DFT results

Calculations on substitutional As on the Si site at the TiSi(101)/Si(001) interface (2D concentration of 1.69×10¹⁴ atoms per cm²) with HSE (remark: a nearly equal site gives another shift; an idealized interface; the same calculation in r2SCAN failed its lab check) yield an electron barrier height of 0.23 eV and a barrier height for hole injection from the contact of 0.93 eV. Calculations on Nb3Au on AlN(0001) with r2SCAN with HSE06 band edges (remark: this method failed its lab check) yield a Schottky barrier height for electrons of 2.48 eV and a Schottky barrier height for holes of 3.13 eV. With r2SCAN+rVV10 with HSE06 band edges, we obtain for hexagonal C(0001) on BaO₂H₂(001) (remark: this method failed a lab check: a barrier's change between two metals on one substrate) a Schottky barrier height for electrons of 5.09 eV and a Schottky barrier height for holes of 1.39 eV. With r2SCAN with hybrid band edges, we obtain for the 4H-SiC/a-Si₀.₈In₀.₂O₁.₉ interface (remark: a learned potential made the glass; this method failed a lab check: barrier for electrons) an electron tunneling barrier of 0.949 eV. With r2SCAN+rVV10 with HSE06 band edges, we obtain for ErSb(100) on cubic HfO₂(111) (remark: this method failed a lab check: a barrier's change between two metals on one substrate; 4f levels left out) a Schottky barrier height for electrons of 1.19 eV and a Schottky barrier height for holes of 4.24 eV. With r2SCAN with HSE06 band edges, we obtain for Pt2Ge on O-terminated diamond(001) (remark: this method failed its lab check) a Schottky barrier height for electrons of 2.70 eV and a Schottky barrier height for holes of 2.60 eV. With HSE, we obtain for NiSi₂(001)/Si(001) interface with C substituted for Si (2D concentration of 1.69×10¹⁴ atoms per cm²) (remark: another sort of site lies lower; an idealized interface; the same calculation in r2SCAN failed its lab check) an electron barrier height of 0.48 eV and a barrier height for hole injection from the contact of 0.67 eV. Calculations on a film of YGa₂ on AlN(0001) with r2SCAN with HSE06 band edges (remark: this method failed its lab check) yield a Schottky barrier height for electrons of 2.32 eV and a Schottky barrier height for holes of 3.29 eV. Calculations on RhTe(101̄1) on Mg₂V₂O₇(001) with r2SCAN+rVV10 with HSE06 band edges (remark: this method failed a lab check: a barrier's change between two metals on one substrate) yield a Schottky barrier height for electrons of 0.45 eV and a Schottky barrier height for holes of 3.77 eV. With r2SCAN+rVV10 with HSE06 band edges, we obtain for the SrO(110) (rock salt structure)/Rh(001) interface a Schottky barrier height for electrons of 2.00 eV. With r2SCAN+rVV10 with HSE06 band edges, we obtain for LaB₆(111) on hexagonal Si₃N₄(101̄0) (remark: this method failed a lab check: a barrier's change between two metals on one substrate) a Schottky barrier height for electrons of 3.56 eV and a Schottky barrier height for holes of 2.24 eV. Calculations on Nb₅Si₃(110) on cubic ZrO₂(110) with r2SCAN+rVV10 with HSE06 band edges (remark: this method failed a lab check: a barrier's change between two metals on one substrate) yield a Schottky barrier height for electrons of 1.19 eV and a Schottky barrier height for holes of 3.81 eV. With r2SCAN+rVV10 with HSE06 band edges, we obtain for NiAl(110) on KBr(001) (rock salt structure) a Schottky barrier height for electrons of 3.33 eV. With r2SCAN with hybrid band edges, we obtain for the GaN/a-TiO₁.₂₂N₀.₅₂ interface (remark: a learned potential made the glass; this method failed a lab check: barrier for electrons) an electron tunneling barrier of 0.039 eV. Calculations on a film of Ta₂C on GaN(0001̄) with r2SCAN with HSE06 band edges (remark: this method failed its lab check) yield a Schottky barrier height for electrons of 0.83 eV and a Schottky barrier height for holes of 2.33 eV. Calculations on Sc₃InN(110) on Cu₂HgGeS₄(110) with r2SCAN+rVV10 with HSE06 band edges (remark: this method failed a lab check: a barrier's change between two metals on one substrate) yield a Schottky barrier height for electrons of 0.58 eV and a Schottky barrier height for holes of 0.51 eV. With r2SCAN with HSE06 band edges, we obtain for a film of IrGa on InP(001) (remark: this method failed its lab check) a Schottky barrier height for electrons of 0.35 eV and a Schottky barrier height for holes of 0.99 eV. With r2SCAN with HSE06 band edges, we obtain for a film of Ni₃Al on AlGaN₂(0001) (remark: this method failed its lab check) a Schottky barrier height for electrons of 2.15 eV and a Schottky barrier height for holes of 2.03 eV. With r2SCAN+rVV10 with HSE06 band edges, we obtain for the BaO-terminated BaZrO₃(001) (cubic perovskite structure)/Al₃Sc(111) interface a Schottky barrier height for electrons of 0.80 eV. Calculations on Os(0001) on GeSe(100) with r2SCAN+rVV10 with HSE06 band edges (remark: this method failed a lab check: a barrier's change between two metals on one substrate) yield a Schottky barrier height for electrons of 0.47 eV and a Schottky barrier height for holes of 0.86 eV. Calculations on 1L phosphorene on a MoSi₂(110) electrode with r2SCAN+rVV10 with HSE06 band edges (remark: this method failed a lab check: a barrier's change between two contacts, against spectra) yield a Schottky barrier height for electrons of 0.524 eV and a Schottky barrier height for holes of 0.994 eV. With r2SCAN with HSE06 band edges, we obtain for Ta3B4 on N-terminated diamond(001) (remark: this method failed its lab check) a Schottky barrier height for electrons of 3.55 eV and a Schottky barrier height for holes of 1.75 eV. With r2SCAN+rVV10 with HSE06 band edges, we obtain for the CaF₂(110) (fluorite structure)/Pb(111) interface a Schottky barrier height for electrons of 4.26 eV. With r2SCAN+rVV10 with HSE06 band edges, we obtain for the HfO₂(001) (baddeleyite structure)/Sn(100) interface a Schottky barrier height for electrons of 1.59 eV.